First-principles data

gas-phase dissociative ionization e⁻ + 4-MeOC6H4NH2 → C7H8NO⁺ (SMILES COc1ccc([NH])cc1) + H + 2 e⁻, parent molecule: 4-methoxyaniline
functional: B2GP-PLYP-D3(BJ)//ωB97X-D3(BJ)
remark: this method's mean absolute error is over its lab check's limit
0 K thermochemical threshold energy: 10.68 eV

Si(111), with one Cl on each top Si atom, after adsorbing 6.9 Cl per nm², 1.15 nm² cell
functional: RPBE//r²SCAN+rVV10
remark: a rebuilt layer, which a real surface needn't reach; r2SCAN+rVV10 missed its lab check on level shifts
modification-induced vacuum level shift, measured against the potential deep inside the slab: 0.27 eV

O vacancy with added S near the amorphous SiO2/amorphous InGaZnO4 interface, 1.3 Å into the amorphous InGaZnO4 from interface 1
functional: HSE06
remark: one site in one model; a lower structure may be missing; not checked against measurements
E_bind of S (isolated-atom reference, positive = stable against loss of the atom), E_F at the amorphous InGaZnO4 CBM: 3.83 eV

hexagonal Zr (space group P63/mmc, #194), 1/3[1-100](0001) slip, under 3% tensile strain along the plane's normal, counting the work against that constant stress
functional: r2SCAN
remark: not checked against measurements
unstable stacking-fault energy, relaxed only along the normal: 335 mJ/m²
fraction of the full slip at which the generalized stacking fault energy peaks, relaxed only along the normal: 0.7
ideal shear strength (atoms relaxed only normal to the slip plane): 3.69 GPa
GSFE at full slip (normal relaxation only): 264 mJ/m²

the gas-phase dissociative electron attachment e⁻ + HfMeCl3 → HfCl3 + CH3⁻
functional: CCSD(T)//ωB97X-D3(BJ)
remark: not checked against measurements
0 K thermochemical threshold energy: 3.28 eV

clean surface of amorphous HfO2, reaction Hf* + Hacnac(g) → Hf(acnac)* + H* (on O) (acnac = 4-iminopent-2-en-2-olate) at a top Hf atom (originally bonded to 5 O), 1.19 nm² cell
functional: RPBE//r²SCAN+rVV10
remark: not checked against measurements; one patch of a glass that a learned potential made
reaction energy for uptake of the ligand: -1.23 eV

aqueous cleavage of the Si-C bond of Si(OH)3-CH=CH2 (a cluster model of a low-k film, as made or after a plasma) by HF2⁻, 3 further explicit waters, etchant at 1 mol/L, associative path
functional: r²SCAN-D4/SMD//B3LYP-D4
remark: this method missed its lab check
free energy of the pre-reaction complex with respect to the isolated reactants at 25 °C: 1.0 kJ mol⁻¹
free energy of the Si–F bond-forming transition state TS1 relative to the isolated reactants at 25 °C: 49.3 kJ mol⁻¹
Gibbs free energy of the intermediate (adduct) relative to the separated reactants at 25 °C: 26.7 kJ mol⁻¹
ΔG_TS2 relative to the free reactants (Si-C breaking with H transfer, T = 25 °C): 99.1 kJ mol⁻¹
ΔG of the product complex vs. separated reactants (25 °C): -103.0 kJ mol⁻¹

Ga–Hf pair (neutral atoms, isolated), lowest electronic state found, relative to the separate atoms
functional: scalar-relativistic PBE0
remark: not checked against measurements; lacks spin-orbit coupling, which matters here
pair interaction energy at an interatomic distance of 1.6 Å: 12.00 eV
pair interaction energy at an interatomic distance of 1.8 Å: 4.649 eV
pair interaction energy at an interatomic distance of 2 Å: 1.159 eV
pair interaction energy at an interatomic distance of 2.2 Å: -0.676 eV
pair interaction energy at an interatomic distance of 2.4 Å: -1.532 eV

gas-phase ion-pair dissociation e⁻ + GeOCl2 → GeCl2⁺ + O⁻ + e⁻
functional: r²SCAN-D4//ωB97X-D3(BJ)
remark: not checked against measurements
0 K thermochemical threshold energy: 11.94 eV

wurtzite Al0.67Sc0.33N doped with 8.33% Y on the cation sites, (0001) film at +3% biaxial strain, one quasi-random Al28Sc16Y4N48 cell, uniform polarization reversal through the layered hexagonal structure
functional: r2SCAN
½ΔP on switching, c-axis component: 79.1 μC cm⁻²

clean Mo(110) surface, reaction Ta(NMe2)5 → TaC8H23N4* + C2H6N* + H* (in which further bonds part too; Ta(NMe2)5 = pentakis(dimethylamido)tantalum), 1.12 nm² cell, gas at 10 Pa
functional: transition-state theory on optB88-vdW//r²SCAN+rVV10
remark: r2SCAN+rVV10 missed its lab check on sticking probabilities; a lower path may exist; other bonds change too; the adsorbed molecule has a nearly broken bond
Arrhenius activation energy of the surface reaction starting from the adsorbed state at 250 °C: 0.20 eV
log10 of the rate constant from the adsorbed state in s⁻¹ at 250 °C: 11.4

reaction HCl* + O* → OH* + Cl* on Al-terminated γ-TiAl(110)
functional: harmonic transition-state theory on RPBE//rev-vdW-DF2
log10 of the forward rate coefficient in s⁻¹ per surface site at 200 °C, for unit coverages of the reactants: 10.1
log10 of the forward rate coefficient in s⁻¹ per surface site at 300 °C, for unit coverages of the reactants: 10.4
log10 of the forward rate coefficient in s⁻¹ per surface site at 400 °C, for unit coverages of the reactants: 10.5

β-SiC, Fe_C
functional: G₀W₀@r²SCAN + r²SCAN relaxation energies
remark: less sure for a partly filled d or f shell; not converged with the cell's size; not checked against measurements
E(+1/0) - E_VBM: 1.84 eV

amorphous Ga-Zn-O with Ga:Zn = 1:2, Zn atom (bonded to 4 O; 3.71 Å from the defect) at interstitial H (charge -1; as a hydroxyl; nearest metals Ga at 2.3 Å, Zn at 2.4 Å, Ga at 2.7 Å, Ga at 2.8 Å and Zn at 2.9 Å)
functional: r2SCAN
remark: such values missed their lab check; a learned potential made the glass; metals trap two of the electrons, and in HSE06 such forms are almost never as stable as charge +1
⁶⁷Zn NMR quadrupolar coupling parameter C_Q: -16.4 MHz
EFG tensor asymmetry: 0.69

asymmetric (-7 -4 5)/(-8 -1 -5) grain boundary with 78° misorientation in θ-CuAl2
functional: r2SCAN
areal excess volume: 0.01 Å
closest Al-Al approach: 2.58 Å
closest Al-Cu approach: 2.37 Å
closest Cu-Cu approach: 2.39 Å

hexagonal MoC (space group P-6m2, #187), vacancy-mediated aluminum diffusion, on C's site, paired with a vacancy of C
functional: RPBE on r²SCAN geometries
remark: not checked against measurements
solute–vacancy binding energy (positive = attractive): 0.30 eV

freestanding Hf0.5Zr0.5O2 membrane with (101) faces and 8 cation layers, derived from the polar oIII polymorph (Pca2_1), polar axis c, Hf and Zr in alternate planes, with 4 H2O taken up on each face per 37 Å² cell
functional: one-shot HSE06 on r²SCAN+rVV10 orbitals and geometries
remark: not checked against measurements; includes the effect of the field from its faces' net charge; it may have no barrier to the lower form; only metastable
surface excess energy per unit area relative to the parent crystal and gaseous H2O at 0 K, averaged over both sides: -0.227 J/m2
total energy referenced to the bulk monoclinic (P21/c) crystal and isolated H2O molecules at T = 0 K: 0.8 meV per cation

amorphous SiO2 surface bearing 4.1 OH per square nanometer, etch step (*O)3Si(OH) + H3PO4(g) → (*O)2Si(OH)(OPO(OH)2) + *OH (H3PO4 breaking the Si-O back bond), at the Si that starts bonded to O at 1.59, O at 1.62, O at 1.64 and O at 1.65 Å, whose 1.65 Å bond breaks, 1.45 nm² cell
functional: r²SCAN+rVV10
remark: one patch of a glass that a learned potential made; one site of one small amorphous model; the surface is metastable, as it has a lower form
length of the newly formed Si–O bond in the product: 1.65 Å
length of the newly formed O–H bond in the product: 0.99 Å

gaseous W(NH2)3, name: triamidotungsten
functional: PBE0-D3(BJ)//ωB97X-D3(BJ)
change in electronic energy from quartet to doublet: 0.39 eV

gaseous Ti(NEtMe)4, name: tetrakis(ethylmethylamido)titanium
functional: ωB97X-D3(BJ)
distance from central Ti to ligand N: 1.896 Å
minimum bond angle θ(N–Ti–N): 109 degrees
largest angle subtended at Ti by two N atoms: 110 degrees

Mg_i in amorphous WN, relaxed from the largest voids, mean over sites
functional: RPBE on r²SCAN geometries
remark: not checked against measurements; a learned potential made the glass; the glass settled further at some sites
solution energy referenced to bulk Mg: -0.89 eV

hydroxylated α-Al2O3(0001), with 15.3 bridging OH per nm², C atom (in CH3Al; bonded to 3 H and Al) of the adsorbed product of the step O-H* + O-AlMe2* → (O)2AlMe* + CH4 (earlier: AlMe3 monomer binds at O-H and loses Me as CH4), coverage 0.73 per nm²
functional: HSE06 ΔSCF on r²SCAN+rVV10 geometries
remark: not checked against measurements; the product may have lower forms
ΔE_B(C 1s) relative to gaseous Me3Al (reference C bound to 3 H and Al): -1.32 eV

amorphous In-Ga-Zn-O (In:Ga:Zn = 1:1:4), Zn atom (bonded to 4 O; 2.68 Å from the defect) at an O vacancy holding two H (charge 0; as two H on metals; the missing O was bonded to 2 Ga and 1 Zn; nearest metals Zn at 1.9 Å, Ga at 1.9 Å, Ga at 2.1 Å, Ga at 3.0 Å and Ga at 3.1 Å)
functional: HSE06 on r²SCAN geometries
remark: such values missed their lab check; a learned potential made the glass; includes a lasting rearrangement of the glass
⁶⁷Zn NMR quadrupolar coupling parameter C_Q: 36.5 MHz

reaction Si3H8* → SiH3SiH2SiH2* + H* on Si-terminated ZrSi2(021) (axes c < a < b)
functional: optB88-vdW//rev-vdW-DF2
remark: the same calculation in rev-vdW-DF2 missed its lab check; a pose with a barely broken bond is lower
E_a from the adsorbed reactant: 0.25 eV

Cu substitution for Al at the coincidence-lattice interface between NiAl(110) and O-terminated α-quartz SiO2(0001), one solute atom per 1.74 nm², matched at 15:8 surface cells, rotated by 30°, SiO2 strained by 2.9% and 0.8%
functional: r2SCAN
remark: not checked against measurements; an idealized interface, with no sites tried inside the SiO2; the partner has distorted
solute segregation energy to the energetically preferred site from a substitutional site in bulk NiAl (negative if bound): -0.16 eV

F⁻-assisted hydrolysis of the Si–O bond in Si(OSiH3)(OH)2-OSiH3 (SiO2 cluster model) in aqueous solution, 3 further explicit waters, etchant at 1 mol/L, an alternative to the lowest path found, associative path
functional: r²SCAN-D4/SMD//B3LYP-D4
remark: this method missed its lab check
maximum Gibbs energy rise from the reactants or any minimum to a later transition state at 25 °C: 66.5 kJ mol⁻¹

reaction Al(CH3)3* → Al(CH3)2* + CH3* on Al/Ni-terminated NiAl(110) precovered with 1.8 (Cp) per nm², 1.64 nm² cell
functional: RPBE//rev-vdW-DF2
E_a from the adsorbed reactant: 0.57 eV
energy of the activated complex relative to the reactant in the gas phase: 0.47 eV

interstitial O in amorphous In-Ga-Zn oxide (In:Ga:Zn = 3:2:1), at a site where it rests at charge 0 as a peroxide ion, with O bonded to In at 2.10 Å, In at 2.12 Å, and O bonded to Zn at 2.18 Å, In at 2.21 Å, Fermi level at the conduction band minimum, against ½O2
functional: r2SCAN
remark: a learned potential made the glass; not checked against measurements, and a related check on crystals missed; a single hole may be bound too weakly; one site in one model; a lower form of another sort isn't counted
formation energy in charge state -1: 0.25 eV

amorphous In-Ga-O with In:Ga = 1:1, O atom (bonded to 1 In and 2 Ga; 2.96 Å from the defect) at interstitial H (charge -1; as H on metal; nearest metals Ga at 1.7 Å, In at 2.0 Å, Ga at 2.7 Å, In at 3.3 Å and In at 3.3 Å)
functional: LAK on r²SCAN geometries
remark: such values missed their lab check; a learned potential made the glass; usually not the lowest form at this charge
NQCC C_Q for ¹⁷O: 4.94 MHz

a 4-atom Ta cluster on Cu(111), lowest form found, unreacted with the surface
functional: RPBE
remark: the same calculation in r2SCAN+rVV10 missed its lab check; rests on an intact structure that is metastable against reacting with the surface
single-atom removal energy, referenced to an isolated adatom on the surface: 2.84 eV

SiCl4/freestanding 1L-MoS2 with V_S in the top S plane at a concentration of 1 per 16 sites of that plane, coverage 0.72 per nm², intact
functional: r²SCAN+rVV10
remark: not checked against measurements
E_ads (negative for stable adsorption): -0.43 eV

(30-34) twin plane in WC-type WC
functional: r2SCAN
remark: not checked against measurements; a lower structure may exist
W_sep (to plain, relaxed crystal faces): 5.46 J/m2